Computed values

Sc2CF2 in R-3m, +1.5% biaxial strain in the (0001) plane by HISS => computed minimum direct band gap 2.915 eV